Calculated properties

Calculations on Sr2TiSnO6 (I4/m) with PBE0 yield a calculated band gap of 5.34 eV.
With HSE06@PBE, we obtain for zirconium disulfide (ZrS2) (#164) (-0.75% biaxial strain in the (0001) plane) a calculated band gap of 1.53 eV. As measured, unstrained ZrS2 (P-3m1) has a band gap of 1.82 eV.